- HfGeTi2O8 (space group Pmm2), -3% biaxial strain in the (001) plane, other dimensions held: SCAN electron band mass 3.21 m₀
- Ta₂S₅ (space group Pmm2, No. 25): PBE mass per unit volume 5.418 g/cm^3, average nearest-neighbour interatomic distance 2.353 Å, length of lattice vector a 4.696 Å, unit cell dimension b 8.971 Å, c lattice constant 7.598 Å, mean first-shell distance ⟨R⟩ for the S site 2.429 Å
- Sn₂GeAl₅ (space group P3m1, No. 156): PET-MAD-S 1.6 (machine-learned potential) incompressibility 56 GPa
- PtCoMoTi (space group F4̄3m, No. 216): PBE (remark: not the ground state) V/N 14.2 Å³ per atom
- ordered Sn₀.₂Si₀.₈ (space group Cm, No. 8), under biaxial strain of -1% in the (010) plane: WC energy relative to the unstrained structure 2.463 meV/atom, mean biaxial stress (tension positive) -1.752 GPa
- GaIn₂As₃ (space group Imm2, No. 44), shear strain of +6.75% between the [001] and [100] directions: PET-OMat-S (machine-learned potential) lowest optical-branch frequency at the BZ center (negative for an imaginary mode) 52.47 1/cm
- FeCdMg₂O₄ (space group P4/mmm, No. 123), under 5 GPa pressure: PBEsol V/N 11.1 Å³ per atom
- Ti3Zn (space group Pmm2): PBE ΔEf -0.03 eV atom⁻¹
- SiTa (space group I-4m2): r2SCAN ΔEf 0.17 eV atom⁻¹
- Ga₂LuScO₆ (space group P3̄m1, No. 164): PBE hole effective mass (harmonic mean over directions) 1.114 m₀
- ordered CsSn₂Cl₂.₅Br₂.₅ (space group Cm, No. 8), ε_[100] = -2.4%, uniaxial: PET-OMAD-S (machine-learned potential) energy relative to the unstrained structure 1.673 meV/atom, uniaxial tensile stress (negative in compression) -0.734 GPa
- InBN2 (space group Cmm2): rev-vdW-DF2 V/N 14.1 Å³ per atom